First-principles data

Q: What does DFT (r2SCAN) give for Cs4As3Cl3 (Cm, monoclinic) (-2% biaxial strain in the (001) plane)?
A: The distance from Cl to its farthest first-shell neighbor is 3.564 Å.

Q: What does PBE+D3(BJ) give for ordered Hf0.5Ti0.5Cl4 (P2, monoclinic) (+3% uniaxial strain along [001])?
A: The distance from Cl to its farthest first-shell neighbor is 2.642 Å and the ⟨ε_⊥⟩ is -0.763 %.

Q: What does DFT (PBEsol) give for TlPbCl2Br (Pmma, orthorhombic) (at 3 GPa)?
A: The distance from Cl to its farthest first-shell neighbor is 3.114 Å and the (V − V_0)/V_0 is -13.03 %.

Task: estimate the PBE+D3(BJ) result for CuAlCl2Br2 (Cm, monoclinic) (-1% uniaxial strain along [010]).
Answer: distance from Cl to its farthest first-shell neighbor 2.365 Å and ⟨ε_⊥⟩ 0.231 %

Task: estimate the DFT (LDA) result for Cs2Pb2Cl3Br3 (Cm, monoclinic) (-0.8% biaxial strain in the (100) plane).
Answer: distance from Cl to its farthest first-shell neighbor 2.845 Å and strain along the (100) plane normal 0.914 %

Task: estimate the PBE+D3(BJ) result for bismuth selenide chloride (Pnma, orthorhombic).
Answer: distance from Cl to its farthest first-shell neighbor 2.945 Å

Task: estimate the DFT (r2SCAN) result for Sc2PCl (Fmmm, orthorhombic) (at 3 GPa).
Answer: distance from Cl to its farthest first-shell neighbor 2.651 Å and (V − V_0)/V_0 -4.641 %

Q: What does DFT (PBEsol) give for barium dichloride (Pnma, orthorhombic) (-2.25% biaxial strain in the (100) plane)?
A: The distance from Cl to its farthest first-shell neighbor is 3.805 Å and the strain along the (100) plane normal is 2.300 %.

Task: estimate the DFT (PBEsol) result for RbK5Cl6 (C2/m, monoclinic) (+2.25% biaxial strain in the (100) plane).
Answer: distance from Cl to its farthest first-shell neighbor 3.237 Å and strain along the (100) plane normal -2.468 %

Task: estimate the r2SCAN+D3(BJ) result for vanadium oxymonochloride (Pmmn, orthorhombic).
Answer: distance from Cl to its farthest first-shell neighbor 2.367 Å

Task: estimate the DFT (PBEsol) result for Mg2TlAlCl8 (Cmmm, orthorhombic) (at 2 GPa).
Answer: distance from Cl to its farthest first-shell neighbor 2.484 Å and (V − V_0)/V_0 -10.60 %

Q: What does DFT (PBEsol) give for ordered AgCl0.6I0.4 (Immm, orthorhombic) (+1% biaxial strain in the (001) plane)?
A: The distance from Cl to its farthest first-shell neighbor is 2.888 Å and the strain along the (001) plane normal is -1.346 %.